First-principles data

HSE run on diamond cubic Si, rhodium interstitial, charge 0, spin 1/2, about C2v symmetry, nucleus: Si with 4 Si at 2.36 to 2.39 Å and 1 Rh at 2.73 Å, 2.73 Å from the atom with the most spin, mean of 4 alike (remark: sensitive to the k-mesh; rough, as it's sensitive to the k-mesh; the isotropic part lacks core polarization) finished: ²⁹Si A-tensor principal component of least magnitude = -8.32 MHz, ²⁹Si A-tensor principal component of second-largest magnitude = -9.01 MHz, ²⁹Si principal hyperfine coupling constant of largest magnitude = -15.5 MHz